{"compound": "rhombohedral BiTl3Hg", "space_group": "R3m, No. 160", "method": "r²SCAN+rVV10", "volume [Å³/atom]": 29.2}
{"compound": "orthorhombic BeWPaB", "space_group": "P2_12_12_1, No. 19", "method": "r2SCAN", "volume [Å³/atom]": 14.0}
{"compound": "tetragonal AgBaO2", "space_group": "P4/mmm, No. 123", "method": "PBEsol", "volume [Å³/atom]": 16.3}
{"compound": "orthorhombic Ge5Te3Br4", "space_group": "Imm2, No. 44", "method": "optB86b-vdW", "volume [Å³/atom]": 28.8}